Compound & Symmetry & Case & Functional & Remark & Result \\
\hline
ordered GeSe$_{0.25}$S$_{0.75}$ & P-1, No. 2 & hafnium substitutional on germanium, ordered compound, not a random alloy, Wyckoff site 2i, 3 × S at d$_{avg}$ = 2.44 Å & HSE & a less sure level & zero phonon line (hole capture at charge +1) 0.88 eV; relaxation energy (hole capture at charge +1) 0.21 eV; mean phonon energy (hole capture at charge +1) 29 meV; lower bound on the Huang Rhys factor (hole capture at charge +1) 7.3; classical barrier to nonradiative capture (hole capture at charge +1) 0.52 eV; emission peak if radiative (hole capture at charge +1) 0.66 eV \\
MgAl2O4 spinel & Fd-3m & interstitial Mn & HSE & a lower state may be missing; this method missed its lab check on levels & zero phonon line (electron capture at charge +3) 5.22 eV; relaxation energy (electron capture at charge +3) 1.93 eV; mean phonon energy (electron capture at charge +3) 76 meV; classical barrier to nonradiative capture (electron capture at charge +3) 1.40 eV; emission peak if radiative (electron capture at charge +3) 3.29 eV; emission width at 300 K (electron capture at charge +3) 0.95 eV \\
ordered AlSb$_{0.75}$As$_{0.25}$ & P-43m, No. 215 & silver substitutional on aluminum, alloy with an ordered atomic arrangement & DD-RSH-CAM & - & zero phonon line (electron capture at charge -1) 0.53 eV; relaxation energy (electron capture at charge -1) 0.14 eV; mean phonon energy (electron capture at charge -1) 28 meV; lower bound on the Huang Rhys factor (electron capture at charge -1) 5.2; classical barrier to nonradiative capture (electron capture at charge -1) 0.26 eV; emission peak if radiative (electron capture at charge -1) 0.38 eV \\
YAl$_3$N$_4$ & Cm, No. 8 & barium substitutional on yttrium, alloy with an ordered atomic arrangement & HSE & not checked against measurements & zero phonon line (electron capture at charge 0) 2.36 eV; relaxation energy (electron capture at charge 0) 0.75 eV; mean phonon energy (electron capture at charge 0) 60 meV; lower bound on the Huang Rhys factor (electron capture at charge 0) 12.6; classical barrier to nonradiative capture (electron capture at charge 0) 0.86 eV; emission peak if radiative (electron capture at charge 0) 1.61 eV \\
ordered Mg$_{0.125}$Zn$_{0.875}$Se & F-43m, No. 216 & scandium substitutional on zinc, atomically ordered alloy, substitution at the 4b Wyckoff site, 4 neighbouring Se atoms, average site–Se distance 2.47 Å & r2SCAN with HSE06 band edges + a polaron self-interaction correction & this method missed its lab check on levels & zero phonon line (hole capture at charge 0) 2.30 eV; relaxation energy (hole capture at charge 0) 0.28 eV; mean phonon energy (hole capture at charge 0) 24 meV; lower bound on the Huang Rhys factor (hole capture at charge 0) 11.5; classical barrier to nonradiative capture (hole capture at charge 0) 3.68 eV; emission width at 300 K (hole capture at charge 0) 0.29 eV \\
ordered Mg$_{0.5}$Zn$_{0.5}$O & Pmc2$_1$, No. 26 & platinum substitutional on magnesium, alloy with an ordered atomic arrangement & HSE & - & zero phonon line (hole capture at charge 0) 2.13 eV; relaxation energy (hole capture at charge 0) 1.00 eV; mean phonon energy (hole capture at charge 0) 51 meV; classical barrier to nonradiative capture (hole capture at charge 0) 0.32 eV; emission peak if radiative (hole capture at charge 0) 1.13 eV; emission width at 300 K (hole capture at charge 0) 0.61 eV \\
GaAlSb2 & P-4m2 & H on Sb's site, an ordered alloy & DD-RSH-CAM & a charge may not be stable & zero phonon line (hole capture at charge -1) 0.64 eV; relaxation energy (hole capture at charge -1) 0.33 eV; classical barrier to nonradiative capture (hole capture at charge -1) 0.07 eV \\
Ga3AlP4 & P-43m & interstitial Si, an ordered alloy & r2SCAN with HSE06 band edges & a lower state may be missing & zero phonon line (hole capture at charge +1) 1.42 eV; relaxation energy (hole capture at charge +1) 0.19 eV; mean phonon energy (hole capture at charge +1) 30 meV; lower bound on the Huang Rhys factor (hole capture at charge +1) 6.5; classical barrier to nonradiative capture (hole capture at charge +1) 1.91 eV; emission width at 300 K (hole capture at charge +1) 0.25 eV \\